First-principles data

Compound, Space group, Case, Functional, Remark, Result
Cu, "Fm-3m, cubic", "randomly distributed C interstitials, 12.0 per 100 lattice sites", r2SCAN on PBEsol geometries, -, "g(E_F), electronic density of states per atom at the Fermi level 0.30 states/(eV atom)"
ZrSi, "Cmcm, orthorhombic", "antisite mixing between the sublattices, long-range order parameter 0.75, where 1 is ordered and 0 random", r2SCAN on PBEsol geometries, "the lattice partly rebuilt itself on relaxing; a cell changed shape, which a film might not allow", "g(E_F), electronic density of states per atom at the Fermi level 0.47 states/(eV atom); excess energy per atom over the defect-free crystal 0.368 eV per atom"
WC, "P-6m2, hexagonal", "randomly distributed substitutional Cl on C sites, 5.9 per 100 lattice sites, or 12% of the C sites", PBEsol, -, "g(E_F), electronic density of states per atom at the Fermi level 0.26 states/(eV atom)"
NiSi, Pnma, "free-standing 0.67 nm thick (010) film, 4 atomic layers, with 3.5 O atoms/nm² adsorbed in an ordered layer on the top face", RPBE on rescaled r2SCAN geometries, -, DOS at E_F per conductor atom 0.370 states/(eV atom)
RuAl, "Pm-3m, cubic", "free-standing [111] NW (diameter 1.56 nm), 74 atoms per repeat, as Al37Ru37", r2SCAN, "magnetic here, unlike the bulk, perhaps spuriously; functionals differ widely on its moments", "g(E_F), electronic density of states per atom at the Fermi level 0.632 states/(eV atom)"
Al5Mo in the amorphous state, -, melt-quenched, LDA on PBEsol geometries, a learned potential made the glass, total DOS per atom at the Fermi energy 0.40 states/(eV atom); energy above the R-3c crystal 0.191 eV/atom
MoSi2, "I4/mmm, tetragonal", "randomly distributed substitutional Si on Mo sites, 3.2 per 100 lattice sites, or 10% of the Mo sites", r2SCAN on PBEsol geometries, -, "g(E_F), electronic density of states per atom at the Fermi level 0.21 states/(eV atom)"
CuAl2, "I4/mcm, tetragonal", "randomly distributed substitutional Al on Cu sites, 11.9 per 100 lattice sites, or 36% of the Cu sites", LDA on PBEsol geometries, -, "g(E_F), electronic density of states per atom at the Fermi level 0.29 states/(eV atom)"
WSi2, I4/mmm, "free-standing 1.06 nm diameter [100] nanowire, 21 atoms per repeat, as W7Si14", RPBE on rescaled r2SCAN geometries, "functionals differ widely on its moments; its moments gain little, and may vanish with more k-points", "g(E_F), electronic density of states per atom at the Fermi level 0.777 states/(eV atom)"
Al3V, "I4/mmm, tetragonal", "randomly distributed V vacancies, D022 structure, 6.2 per 100 lattice sites, or 25% of the V sites", LDA on PBEsol geometries, -, "g(E_F), electronic density of states per atom at the Fermi level 0.35 states/(eV atom)"
Al3Ti, "I4/mmm, tetragonal", "isolated 1.93 nm thick (001) slab, D022 structure, 9 atomic layers, both faces Al-terminated", PBEsol on rescaled r2SCAN geometries, -, "g(E_F), electronic density of states per atom at the Fermi level 0.362 states/(eV atom)"
TiAl, P4/mmm, "free-standing 0.95 nm diameter [001] nanowire, indices of the four-atom cell, 18 atoms per repeat, as Al9Ti9", PBEsol on rescaled r2SCAN geometries, -, "g(E_F), electronic density of states per atom at the Fermi level 0.990 states/(eV atom)"
NbAs, I41md, "free-standing 0.81 nm diameter [100] nanowire, 10 atoms per repeat, as Nb5As5", PBEsol on rescaled r2SCAN geometries, -, "g(E_F), electronic density of states per atom at the Fermi level 0.250 states/(eV atom)"
Ni2Al3, P-3m1, "randomly placed Ni atoms on Al sites, 3.0 per 100 lattice sites, or 5% of the Al sites", r2SCAN on PBEsol geometries, -, "g(E_F), electronic density of states per atom at the Fermi level 0.33 states/(eV atom)"
Mo5Si3, "I4/mcm, tetragonal", "randomly distributed substitutional Mo on Si sites, 6.2 per 100 lattice sites, or 17% of the Si sites", r2SCAN on PBEsol geometries, -, "g(E_F), electronic density of states per atom at the Fermi level 0.61 states/(eV atom)"
TaP, "I41md, tetragonal", "free-standing [110] NW (diameter 0.65 nm), 10 atoms per repeat, as Ta5P5", PBEsol on rescaled r2SCAN geometries, partly reconstructed from the ideal cut, "g(E_F), electronic density of states per atom at the Fermi level 0.546 states/(eV atom)"
RhSi, "Pnma, orthorhombic", "randomly distributed substitutional Si on Rh sites, 12.0 per 100 lattice sites, or 24% of the Rh sites", LDA on PBEsol geometries, "a cell changed shape, which a film might not allow", "g(E_F), electronic density of states per atom at the Fermi level 0.28 states/(eV atom)"
Ru, P63/mmc, "randomly placed interstitial B atoms, 3.1 per 100 lattice sites", LDA on PBEsol geometries, -, "g(E_F), electronic density of states per atom at the Fermi level 0.83 states/(eV atom)"
MoP, P-6m2, "free-standing 1.75 nm thick (0001) film, 11 atomic layers, both faces Mo-terminated, with 5.5 H atoms/nm² adsorbed in an ordered layer on the top face", PBEsol + non-self-consistent spin-orbit coupling on rescaled r2SCAN geometries, -, DOS at E_F per conductor atom 0.558 states/(eV atom)
TaN, P-6m2, "free-standing 0.57 nm diameter [10-10] nanowire, 12 atoms per repeat, as Ta6N6", RPBE on rescaled r2SCAN geometries, "run without spin, though it may be magnetic", "N(E_F) (with broadening, E_F within the gap) 0.0353 states/(eV atom)"
CoSi, "P213, cubic", "free-standing [110] NW (diameter 0.81 nm), 30 atoms per repeat, as Co15Si15", RPBE on rescaled r2SCAN geometries, -, "g(E_F), electronic density of states per atom at the Fermi level 0.624 states/(eV atom)"
NiAl, Pm-3m, "randomly placed interstitial C atoms, 11.8 per 100 lattice sites, begun on the site that a DFT search chose", PBEsol, "the interstitials may not be on their most stable site; many interstitials left their starting site; the lattice partly rebuilt itself on relaxing; a cell changed shape, which a film might not allow; not fully relaxed", "g(E_F), electronic density of states per atom at the Fermi level 0.37 states/(eV atom)"
TiSi2, "Cmcm, orthorhombic", "randomly distributed Si vacancies, 12.1 per 100 lattice sites, or 18% of the Si sites", LDA on PBEsol geometries, -, "g(E_F), electronic density of states per atom at the Fermi level 0.58 states/(eV atom)"
PtSi in the amorphous state, -, melt-quenched, LDA on PBEsol geometries, a learned potential made the glass, total DOS per atom at the Fermi energy 0.30 states/(eV atom); energy above the Pnma crystal 0.205 eV/atom
RuSi, "Pm-3m, cubic", "isolated 0.73 nm thick (100) slab, 5 atomic layers, both faces Si-terminated", PBEsol on rescaled r2SCAN geometries, -, "g(E_F), electronic density of states per atom at the Fermi level 0.758 states/(eV atom)"
Ir, "Fm-3m, cubic", "randomly distributed O interstitials, 5.8 per 100 lattice sites", LDA on PBEsol geometries, -, "g(E_F), electronic density of states per atom at the Fermi level 0.93 states/(eV atom)"
IrAl, "Pm-3m, cubic", "free-standing [110] NW (diameter 1.21 nm), 36 atoms per repeat, as Al18Ir18", r2SCAN, "magnetic here, unlike the bulk, perhaps spuriously; functionals differ widely on its moments", "g(E_F), electronic density of states per atom at the Fermi level 0.446 states/(eV atom)"
Ti5Si3, "P63/mcm, hexagonal", "randomly distributed substitutional Si on Ti sites, 6.2 per 100 lattice sites, or 10% of the Ti sites", r2SCAN on PBEsol geometries, -, "g(E_F), electronic density of states per atom at the Fermi level 0.62 states/(eV atom)"
Cr3Si, "Pm-3n, cubic", "randomly distributed substitutional Si on Cr sites, 6.2 per 100 lattice sites, or 8% of the Cr sites", LDA on PBEsol geometries, -, "g(E_F), electronic density of states per atom at the Fermi level 0.73 states/(eV atom)"
W2N, "I41/amd, tetragonal", "randomly distributed substitutional O on N sites, 12.0 per 100 lattice sites, or 36% of the N sites", LDA on PBEsol geometries, -, "g(E_F), electronic density of states per atom at the Fermi level 0.56 states/(eV atom)"
W, "Im-3m, cubic", "free-standing [110] NW (diameter 1.28 nm), 36 atoms per repeat", r2SCAN, "magnetic here, unlike the bulk, perhaps spuriously", "g(E_F), electronic density of states per atom at the Fermi level 0.746 states/(eV atom)"
Mo, "Im-3m, cubic", "free-standing [111] NW (diameter 1.64 nm), 37 atoms per repeat", PBEsol on rescaled r2SCAN geometries, -, "g(E_F), electronic density of states per atom at the Fermi level 0.782 states/(eV atom)"